Simulation summary

According to r²SCAN, a Ga atom (bonded to 4 O; 3.43 Å from the defect) at an O vacancy holding one H (charge +1; as H on metal; the missing O was bonded to 4 In; nearest metals In at 2.2 Å, In at 2.3 Å, In at 2.5 Å, In at 2.5 Å and Ga at 3.5 Å) in amorphous InGaZnO4 with a low mass density of 5.53 g cm⁻³ (remark: such values missed their lab check; a learned potential made the glass; the sign means little, as η is near 1) has a ⁷¹Ga QCC (C_Q) of 12.3 MHz and a quadrupolar asymmetry of 0.90.